Calculated properties

| compound | symmetry | case | theory | remark | result |
|---|---|---|---|---|---|
| 4H-SiC | - | Al-O pair (Al_{Si}–O_{C}), in its lowest form at each charge | r²SCAN | not checked against measurements | relaxation volume (charge 0) 4.3 Å³; slope of the formation energy with tensile biaxial strain in the (001) plane (charge 0) -145 meV/%; slope of the formation energy with tensile strain under uniaxial stress along [100] (charge 0, minimum over orientations) -111 meV/%; slope of the formation energy with tensile strain under uniaxial stress along [100] (charge 0, maximum over orientations) 0 meV/% |
| diamond cubic Si | Fd-3m | S on Si's site next to Sb on Si's site, in its lowest form at each charge | HSE | - | relaxation volume (charge 0) 9.2 Å³; slope of the formation energy with tensile biaxial strain in the (001) plane (charge 0) -71 meV/%; slope of the formation energy with tensile strain under uniaxial stress along [110] (charge 0, minimum over orientations) -66 meV/%; slope of the formation energy with tensile strain under uniaxial stress along [110] (charge 0, maximum over orientations) 1 meV/% |
| monoclinic HfO2 | P21/c | In on Hf's site next to Ti on Hf's site, in its lowest form at each charge | DD-r2SCAN | the pair may not be bound; not checked against measurements | relaxation volume (charge -3, Fermi level at the valence band top) 10.8 Å³; relaxation volume (charge -3, Fermi level at the conduction band bottom) 7.1 Å³ |
| rutile SnO₂ | - | interstitial Br atom (Brᵢ), in the lowest form on its migration path | HSE | a rival form or path lies close; not checked against measurements | relaxation volume (charge +1, Fermi level at the valence band top) 21.4 Å³; relaxation volume (charge +1, Fermi level at the conduction band bottom) 30.2 Å³ |